| compound | space group | system | functional | transition level above valence band (-2/-4) [eV] | transition level below conduction band (-2/-4) [eV] |
|---|---|---|---|---|---|
| monoclinic ZrO2 | P2_1/c | C–Mg defect pair (CO–MgZr) | HSE06 | 3.72 | 1.48 |